At the DFT (r2SCAN) level, Nb9AlB17 (space group #12) (near pair) shows a density of states within about 0.4 eV of the Fermi level of 0.333 states/eV per atom and an interaction energy of the pair (negative for attraction) of 0.372 eV.
At the MS1 level, the neutral N vacancy (site 4 of 4) in Hf2ZrNbN4 (space group #25) (32-atom simulation cell) shows a density of states within about 0.4 eV of the Fermi level of 0.345 states/eV per atom.
According to DFT-PBEsol, Hf4CuGa (space group #124) has a density of states within about 0.4 eV of the Fermi level of 1.116 states/eV per atom, an elastic constant C11 of 167.3 GPa, an elastic constant C12 of 115.8 GPa, an elastic constant C13 of 113.0 GPa, an elastic constant C33 of 125.8 GPa and an elastic constant C44 of 43.44 GPa.
At the DFT (r2SCAN) level, In substituting for Sn in SnGe11 (space group R3) (1 in 4) shows a density of states within about 0.4 eV of the Fermi level of 0.095 states/eV per atom.
At the DFT (LDA) level, gamma-titanium monoaluminide (space group #123) shows a density of states within about 0.4 eV of the Fermi level of 0.922 states/eV per atom.
At the hybrid DFT (HSE06) level, Ca replacing Ir in IrGe4 (space group #152) (1 of 6 replaced) shows a density of states within about 0.4 eV of the Fermi level of 0.237 states/eV per atom.
According to DFT (r2SCAN), the neutral Lu vacancy in LuAuAl (space group #157) (27-atom simulation cell) has a density of states within about 0.4 eV of the Fermi level of 0.495 states/eV per atom.
According to r2SCAN+SOC, Si replacing Ga (12-fold site) in LaCu4Ga6 (space group #187) (1 of 18 replaced) has a density of states within about 0.4 eV of the Fermi level of 0.304 states/eV per atom.
At the hybrid DFT (HSE06) level, a neutral H interstitial in RuNi6Zn (space group P4/mmm) (32-atom cell) shows a density of states within about 0.4 eV of the Fermi level of 0.623 states/eV per atom.
According to vdW-DF, zirconium(II) oxide (space group #12) (remark: doubtful: the average over energy may be far from the value at the Fermi level itself, and can even change the other way) has a density of states within about 0.4 eV of the Fermi level of 0.342 states/eV per atom.
At the DFT-PBEsol level, the neutral N interstitial in La3Sc2Ge3 (space group #193) (32-atom simulation cell) shows a density of states within about 0.4 eV of the Fermi level of 0.955 states/eV per atom.
According to r2SCAN+SOC, SrCuO2 (space group #63) has a density of states within about 0.4 eV of the Fermi level of 0.174 states/eV per atom.
At the hybrid DFT (HSE06) level, a neutral Al interstitial in VAl12 (space group #204) (52-atom simulation cell) shows a density of states within about 0.4 eV of the Fermi level of 0.356 states/eV per atom.
At the hybrid DFT (HSE06) level, Y substituting for Mo in MoP2 (space group Cmc21) (1 in 12) shows a density of states within about 0.4 eV of the Fermi level of 0.157 states/eV per atom.
At the DFT-PBEsol level, a neutral Ta vacancy (site 2 of 5) in Ta11Nb (space group C2/m) (36-atom cell) shows a density of states within about 0.4 eV of the Fermi level of 1.277 states/eV per atom.
According to hybrid DFT (HSE06), Sb replacing P in CaNi4AsP2 (space group #123) (1 of 8 replaced) has a density of states within about 0.4 eV of the Fermi level of 0.338 states/eV per atom.